Calculated properties

Task: estimate the DFT (PBEsol) result for Si diffusion along the coincidence interface of Ru(0001) with Si-terminated 3C-SiC(111) (4:3 surface unit cells, twist angle 30°, in-plane strain in SiC of 1.4% and 1.4%) (remark: the same calculation in r2SCAN missed its lab check; an idealized interface).
Answer: Em of the Si–vacancy complex on Ru sites, ∥ [2-1-10] 1.37 eV, Em of the Si–vacancy complex on Ru sites, ∥ [01-10] 1.37 eV, silicon interstitial or interstitialcy migration barrier in the [2-1-10] direction 1.33 eV and silicon interstitial or interstitialcy migration barrier in the [01-10] direction 1.33 eV